Al2O3/Si(001) interface with a nearby oxygen vacancy, in amorphous Al2O3, 6.7 Å from interface 1 (Al2O3 on the top Si(001) surface), site bonded to 3 Al | r2SCAN meta-GGA (remark: one site in one model; a metastable level in HSE06; includes a wider rearrangement of the stack; not converged with the cell's size; a lower structure may be missing; the same calculation in HSE06 missed its lab check) | transition level above valence band of Si (+2/+1) 0.25 eV
bare TiN(100), reaction RuO4 → RuO3* + O* at a full inhibitor layer of benzotriazole (bound by benzotriazole → C6H4N3* + ½ H2; 5.0 per nm²), 1.78 nm² cell, gas at 10 Pa | transition-state theory on rev-vdW-DF2//r2SCAN+rVV10 (remark: not checked against measurements; from a constrained structure, not a true saddle; the adsorbed precursor is ionized, so this holds only at about one per cell; the final products' energy is unknown; the top may be a constrained point on the way into the layer; with estimated vibrations) | log10 of the net rate per site in s⁻¹, ignoring competing reactions (150 °C) -30.3 | log10 of the net rate per site in s⁻¹, ignoring competing reactions (250 °C) -24.4 | log10 of the net rate per site in s⁻¹, ignoring competing reactions (350 °C) -20.3
TiN(001)/monoclinic HfO2(010)/TiN(001) capacitor, O atom (bonded to 2 Hf at 1.94 to 2.00 Å with an angle of 114°; 2.5 Å from the defect's centre; 4.5 Å into the monoclinic HfO2(010) from the electrode's outer plane) at an O vacancy (4.2 Å into the monoclinic HfO2(010) from the electrode's outer plane) in a stack | r2SCAN meta-GGA (remark: one small model of the interface; the stack has a lower, rebuilt form; atoms move off their sites) | Bader charge of O (ground state) -1.26 e
amorphous Ta2O5 surface bearing 4.7 OH groups per nm², reaction C5H13O2Si* + H2 → C5H14O2Si + H* at a full inhibitor layer of trimethoxy(propyl)silane (bound by Si(nPr)(OMe)3 + H* → SiC5H13O2* + CH4O; 1.6 per nm²), 1.27 nm² surface unit cell | r2SCAN+rVV10 (remark: this method missed its lab check on layers' densities and losses; one patch of a glass that a learned potential made; the slab has a lower form) | activation barrier (from the adsorbed state) 2.36 eV | transition-state energy (relative to the separated reactants) 2.30 eV | reaction energy (from the separated reactants to the adsorbed products) 1.33 eV | reaction energy (from the separated reactants to the separated products) 2.51 eV | desorption energy of the gaseous product 1.18 eV